With r²SCAN+rVV10, we obtain for the (01-12) surface of KYCd2Te4 (space group P-3m1) an ionization potential of 4.83 eV.
With r²SCAN's bands fitted to HSE06's (with spin-orbit coupling), we obtain for Th3As4 (space group I-43d) (temperature: 600, bands: hse06, carriers: electrons, doping: 19) a band gap of the bands used, in HSE06 with spin-orbit coupling of 0.45 eV.
With HSE, we obtain for trigonal LiGaN (lithium gallium nitride) (space group P$\bar{3}$m1, No. 164) a calculated band gap of 2.24 eV.
Calculations on Tl2MgSnTe4 (space group I-42m) with HSE yield a calculated least direct gap of 0.98 eV and a calculated band gap with spin-orbit coupling of 0.79 eV.